Crystal, Space group, Case, Theory, Work function [eV]
Tm2CdPb3, Cmmm, (151) surface, r2SCAN, 3.71
GeMoO4, C2/m, (20-1) surface, r2SCAN, 5.18
Ti6IrGa(321), "Pm-3, No. 200", -, LDA, 3.92
Y4Mg3Ir2, P2/m, (100) surface, r2SCAN, 2.91